Simulation summary

According to HSE06, Cu2BeSnS4 [I-42m] has a highest principal lattice thermal conductivity at room temperature from the Peierls–Boltzmann equation with the HSE06 hybrid functional of 7.20 W/mK.

At the HSE06 level, AlSiCN [P3m1] (temperature: 300) shows a highest principal lattice thermal conductivity at room temperature from the Peierls–Boltzmann equation with the HSE06 hybrid functional of 340.46 W/mK, a mean lattice contribution to the thermal conductivity at room temperature with all elements monoisotopic (Boltzmann equation, HSE06) of 316.24 W/mK, a relative weight of the four-phonon channel in the scattering of phonons that carry heat, from HSE06-based Boltzmann transport at room temperature of 1.6 %, a phonon MFP at 50% of cumulative κ_L at room temperature from the HSE06 Boltzmann transport equation of 452.1 nm, a κ_ph(300 K) along a from HSE06 Boltzmann transport calculations of 340.46 W/mK and a lattice contribution to the thermal conductivity along b at room temperature (Boltzmann transport, HSE06 hybrid functional) of 340.46 W/mK.